compound; space group; case; theory; remark; result
rock-salt PbSe (210) surface; -; terminated by a half-occupied layer of PbSe over PbSe, from the bulk band edges; HSE06; -; ionization potential (IP) 4.57 eV
ZnInGaO4; R3m; N-for-O substitution, 3a position with (x, y, z) = (0, 0, 0.1); r²SCAN with HSE06 band edges; -; "(+/0) donor level above the valence band 0.51 eV; (+/0) donor level below the conduction band 2.50 eV; (0/-) acceptor level above the valence band 2.38 eV; (0/-) acceptor level below the conduction band 0.63 eV"
diamond-cubic Ge; Fd-3m; Sn on Ge's site, in the growth that favours it most; r²SCAN with HSE06 band edges; -; E_form (EF at midgap) 0.33 eV
K3OI; Pm-3m; interstitial H; r²SCAN+rVV10 with HSE06 band edges; further charges may be stable; "(+/-) transition level above the valence band 2.21 eV; (+/-) transition level below the conduction band 0.16 eV"
Cs3SmP2S8 (101) surface; P21/c; terminated by Cs (out of CsS) over a half-occupied layer of S, S, S (out of CsS), CsS, 2 P (out of CsP2S), CsS (out of CsP2S), Sm, 2 S, Cs (out of CsS), 2 S, a half-occupied layer of S, S, S (out of CsS) and 2 S; r²SCAN+rVV10; 4f levels left out; "occupied surface-state energy relative to the VBM 0.20 eV; scalar surface stress ½ Tr f (positive if tensile) 0.1 N/m"
MnIn4SnS8; R3m; (0001) surface, ending in Mn over In; r2SCAN; -; work function 3.86 eV
W3Te2Se4; P-6m2; Se-on-W antisite defect, 1a position with (x, y, z) = (0, 0, 0); r²SCAN+rVV10 with HSE06 band edges; -; "ZPL position for electron capture by a center of charge +1 0.63 eV; Franck–Condon relaxation energy on electron trapping by the +1 charge state 0.16 eV; mean phonon energy ħω for electron capture at q = +1 10 meV; lower bound on the electron–phonon coupling strength (Huang–Rhys S) for electron capture at defect charge +1 16.5; classical activation energy for non-radiative electron capture by a centre of charge +1 0.33 eV; emission peak energy for radiative electron capture in charge state +1 0.46 eV"
Ti2O(PO4)2; P-1; Cl-for-O substitution, 2i Wyckoff site with reduced coordinates (0.13, 0.78, 0.98); r²SCAN with HSE06 band edges; further charges may be stable; photoluminescence linewidth at room temperature for recombination of a valence-band hole with the defect in charge state 0 0.76 eV
La2O2Se; P-3m1; (10-10) surface, ending in half a plane of Se over LaO; r2SCAN; -; surface energy σ 0.94 J m-2
GaN; -; vacancy–Mg defect pair (V_Ga–Mg_Ga); HSE06; "the host may rearrange around Mg_Ga–v_Ga(+1); Mg_Ga–v_Ga can rearrange into a lower defect"; Eb for Mg_Ga× + V_Ga• -> (Mg_Ga–V_Ga)• (> 0 is attractive) 1.46 eV
BaZr(BO3)2; R-3; N-for-O substitution; DD-RSH-CAM; -; "(+/0) donor level above the valence band 2.64 eV; (+/0) donor level below the conduction band 5.52 eV; (0/-) acceptor level above the valence band 4.01 eV; (0/-) acceptor level below the conduction band 4.16 eV"
Cu2MgSiTe3S (11-1) surface; Cm; terminated by a half-occupied layer of Mg over Te, from the bulk band edges; r²SCAN+rVV10; -; conduction band minimum below the vacuum level 3.69 eV